Crystal	Space group	Case	Theory	Result
Pb2Si2CGe3	Pm	on the lattice of Sn2Si2CGe3	r²SCAN+rVV10	D(E) averaged from about 0.2 eV below to about 0.2 eV above EF 0.074 states/eV per atom
TiTaN2	P3m1	+1.6% biaxial strain in the (0001) plane	GGA-PBE	D(E) averaged from about 0.2 eV below to about 0.2 eV above EF 0.676 states/eV per atom; average band velocity magnitude at EF 2.870 10⁵ m/s
HfTi4C2N3	#44	(001)-plane biaxial strain: -1%	GGA-PBE	D(E) averaged from about 0.2 eV below to about 0.2 eV above EF 0.324 states/eV per atom; energy difference ΔE with respect to the unstrained lattice 3.942 meV atom⁻¹; avg. in-plane stress (+ = tension) -6.019 GPa
AuAg3	#65	-	GGA-PBEsol	D(E) averaged from about 0.2 eV below to about 0.2 eV above EF 0.270 states/eV per atom
Pt3In5Al	#156	-1.5% strain applied along the [0001] axis	PW91	D(E) averaged from about 0.2 eV below to about 0.2 eV above EF 0.380 states/eV per atom
Ga2CuSn	#25	-	LDA	D(E) averaged from about 0.2 eV below to about 0.2 eV above EF 0.314 states/eV per atom
ReSeTe	-	sheet	RPBE	D(E) averaged from about 0.2 eV below to about 0.2 eV above EF 0.355 states/eV per atom
NbRuCuAl	Pmmm	+1.6% biaxial strain in the (001) plane	GGA-PBEsol	D(E) averaged from about 0.2 eV below to about 0.2 eV above EF 0.535 states/eV per atom; average band velocity magnitude at EF 4.888 10⁵ m/s; energy difference ΔE with respect to the unstrained lattice 8.386 meV atom⁻¹